First-principles data

LDA predicts that CoNiAu2Sn8 [I4/mmm] has a heat of formation of -0.06 eV per atom. v2-sregTM predicts that Ga<sub>Cr</sub> in CrCu<sub>3</sub>Se<sub>4</sub> [P-43m] (site fraction 1/4) has a D(E) averaged from about 0.4 eV below to about 0.4 eV above E<sub>F</sub> of 0.548 states/eV per atom, a near-E<sub>F</sub> spin polarization of 25.96 %, a net magnetic moment of the simulation cell (spin only) of 1.599 μ_B and a largest on-site spin moment of 1.173 μ_B.